DFT results

- rhombohedral barium ruthenium aluminum oxide (Ba2RuAlO6) in R-3m, no. 166, neutral Al vacancy defect (VAl) (site 2 of 2), 40-atom supercell, elemental reference states: r²SCAN (remark: not the ground state) E_f 8.64 eV
- HfPd2Cu in P4/mmm: PBEsol DOS within ~0.2 eV of E_F 0.311 states/eV per atom, average electron speed at the Fermi level 6.177 10⁵ m/s, G_VRH 59.82 GPa, Hill Young's modulus E_H 161.3 GPa, C11 215.7 GPa, C12 179.3 GPa
- orthorhombic Cu-Sn compound CuSn2(001) surface in Pnma, no. 62, 17.6 Å thick: LDA surface energy σ 0.54 J/m²
- monoclinic Cd4ZnHgSe5Te in Cm, no. 8: vdW-DF2 (remark: doubtful: the gap is so narrow that the bands may be crossed or inverted) calculated band gap 0.04 eV
- trigonal hafnium tantalum niobium nitride (HfTa3Nb2N6) in P3m1, no. 156, neutral Hf vacancy defect (VHf), 48-atom supercell, elemental reference states: PET-OMAD-S (machine-learned potential) E_f 1.73 eV
- La4NS3Cl3 in P63mc: HSE06 calculated maximum bandgap in the neighbourhood of the Fermi energy 4.044 eV, calculated highest occupied to lowest unoccupied eigenvalue gap 4.044 eV
- LuAgSn in P63mc, (10-10) surface, 8.0 Å film: HSE06 DOS within ~0.2 eV of E_F 0.371 states/eV per atom
- orthorhombic tantalum boride (Ta3B4) in Immm, no. 71, substitutional Se on the B site (SeB) (9-fold site), site fraction 1/20: PBEsol DOS within ~0.4 eV of E_F 0.311 states/eV per atom